Simulation summary

AlN, silicon-vacancy pair (Si$_{Al}$–V$_{N}$), Cs-symmetric defect, net charge +1 by RPBE at r2SCAN's lattice => average distance between the defect Si atom and 3 neighboring N atoms 1.801 Å